First-principles data

Compound  Space group  System  Method  Electron affinity [eV]
(001) ClNaO₂ surface  C2/c  slab thickness = 11.4 Å  HISS  1.2
(100) Al₃As₃Ga₂Sb₂ surface  Imm2  slab thickness = 8.3 Å  DFT (LDA)  4.2
(112̄0) BiGaO₃ surface  R3̄  slab thickness = 10.3 Å  DFT-PBEsol  3.4
(112̄0) Cd₂Mg₂S₃Te surface  P3m1  slab thickness = 8.4 Å  r2SCAN+D3(BJ)  3.5